Calculated properties

When a 2D form of Sn₃S₃TeSe₂ is calculated with r2SCAN (remark: doubtful: it includes the strain energy of another functional's geometry), the formation energy is -0.35 eV/atom.
When the (0001) hcp Co surface in P6₃/mmc (d_slab = 12.1 Å) is calculated with LDA (VWN), the density of states within about 0.2 eV of the Fermi level is 0.913 states/eV per atom, the spin polarisation near the Fermi level is -64.25 % and the largest spin moment on one atom is 1.736 μB.
We ran PET-OMAD-S (machine-learned potential) on InAl₇P₄As₂Sb₂ in Cm and found that its longitudinal speed of sound in a polycrystal is 5.529 km/s, its transverse speed of sound in a polycrystal is 3.031 km/s and its elastic Debye temperature is 350.6 K.
When Ru-site Mn in Al₄NiCoRu₂ in R3̄m (1-in-8 replacement) is calculated with SCAN, the density of states within about 0.4 eV of the Fermi level is 0.268 states/eV per atom.
When the (101̄0) TaN surface in P6₃/mmc (d_slab = 5.0 Å) is calculated with PBEsol, the density of states within about 0.2 eV of the Fermi level is 0.530 states/eV per atom.
We ran PET-MAD-S 1.6 (machine-learned potential) on Cd2SeS in P-4m2 and found that its volume is 27.0 Å³/atom.
When the (001) Al₄Ni₃ surface in C2/m (d_slab = 9.1 Å) is calculated with PBEsol, the work function is 4.52 eV.
We ran PBEsol on Sr-site Na in TaTiSr₂O₆ in P4/mmm (1-in-8 replacement) and found that its lattice constant a is 3.959 Å, its lattice constant c is 7.919 Å, its mean distance from the doped site to its 12 nearest neighbours is 2.843 Å and its change in volume per atom is -0.645 %.
We ran SCC-DFTB (tight binding) on the (0001) Ag surface in R3̄m (d_slab = 7.3 Å) and found that its density of states within about 0.2 eV of the Fermi level is 0.374 states/eV per atom.
We ran LDA on the (112̄0) InBP₂ surface in P3m1 (d_slab = 3.7 Å) and found that its electron affinity is 4.64 eV.
We ran PBE on Sn-site Sb (next to 3 S and 3 Se) in Sn₂Pb₃S₄Se in Cm (1-in-6 replacement) and found that its substitution energy is 1.05 eV.
We ran PBEsol on GaInS₃ in R32 and found that its volume is 19.9 Å³/atom.
When ordered AgBr₀.₇₅Cl₀.₂₅ in P4̄3m is calculated with GFN1-xTB (tight binding), the volume is 30.6 Å³/atom.
When the (112̄0) SnPbSeTe surface in R3m (d_slab = 6.6 Å) is calculated with PBEsol, the surface energy is 0.45 J/m2.
We ran RPBE on the (001) surface of Ta2C in Pbcn (10.7 Å film) (remark: doubtful: it includes the strain energy of another functional's geometry) and found that its surface energy is 3.40 J/m2.
We ran PBE on ScYN₂ in C2/m and found that its lattice constant a is 11.06 Å, its lattice constant b is 3.339 Å, its lattice constant c is 5.799 Å, its density is 5.098 g/cm³, its mean distance to the nearest neighbour is 2.304 Å and its β of the conventional cell is 100.1 °.
When MoW₂Ta₂ in I4mm is calculated with EAM (force field), the bulk modulus is 244 GPa.
We ran SCAN on a 2D form of NbTaBi₂Se₈ (remark: doubtful: it includes the strain energy of another functional's geometry) and found that its formation energy is -0.46 eV/atom.
When Sn substituting for Sb (next to 2 Se and 4 Te) in a sheet of Sb4SeTe5 (1 in 8) is calculated with PBE (remark: doubtful: the moment doesn't fit the electron count, so bands are partly filled on this k-mesh), the theoretical widest gap near the Fermi level is 0.412 eV and the theoretical gap between filled and empty levels is 0.000 eV.
When AlN in F-43m is calculated with RPBE, the formation energy is -1.16 eV/atom. Measurements on AlN (P63mc) find a formation enthalpy of -76.1 kcal/mol, or -1.65 eV/atom (298 K, dissociation pressure).
We ran MACE-MPA-0 (machine-learned potential) on Cl-site S (next to 1 Mg and 2 Zn) in a sheet of ZnMg₂Cl₆ (1-in-18 replacement) and found that its substitution energy is 2.02 eV.
We ran GFN1-xTB (tight binding) on W₃NbSe₈ in Pmm2 and found that its density of states within about 0.4 eV of the Fermi level is 0.304 states/eV per atom.
When a 2D form of ordered Bi₂Te₀.₅S₂.₅ is calculated with PBE+rVV10L, the ionization energy is 6.34 eV.
When the (001) HgAg₂Sr surface in Cmcm (d_slab = 3.8 Å) is calculated with PBE, the density of states within about 0.2 eV of the Fermi level is 0.515 states/eV per atom.
We ran MACE-MPA-0+D3(BJ) (machine-learned potential) on Cd₄TeSSe₂ in Cm and found that its shear modulus (Hill average) is 12.05 GPa, its Young's modulus (Hill average) is 33.13 GPa, its highest zone-centre vibration of the computed cell is 244.8 cm⁻¹, its Poisson's ratio (Hill average) is 0.375, its longitudinal speed of sound in a polycrystal is 3.334 km/s and its transverse speed of sound in a polycrystal is 1.493 km/s.
We ran PBEsol on the (110) zincblende TiC surface in F4̄3m (d_slab = 10.0 Å) and found that its surface energy is 2.07 J/m2. Experimentally, TiC (Fm-3m) has a mean surface energy of 1.19 J/m² (face).
We ran PBEsol on BaSrHf2O6 in Amm2 (remark: doubtful) and found that its formation energy is -3.41 eV/atom.
When the (001) surface of Ti2NbN3 in I4/mmm (12.8 Å film) is calculated with PBEsol, the work function is 3.24 eV.
We ran r²SCAN+D3(BJ) on BaCu2As2 in I4/mmm and found that its density of states within about 0.2 eV of the Fermi level is 0.449 states/eV per atom.
We ran PBE+D3(BJ) on V substituting for Nb in NbWS2Se2 in P-6m2 (1 in 4) and found that its lattice constant a is 3.259 Å, its lattice constant c is 12.40 Å, its mean distance from the doped site to its 6 nearest neighbours is 2.498 Å and its change in volume per atom is -1.083 %.
We ran PBEsol on NbTaV₂S₈ in Immm (remark: doubtful: the cell and its end members may not have kept one structure) and found that its energy of mixing from VNbS4 and VTaS4 in the Cmmm structure is -1.479 meV/atom.
We ran LDA on the (112̄0) face of lithium niobite (NbLiO₂) (d_slab = 7.2 Å) and found that its electron affinity is 2.99 eV.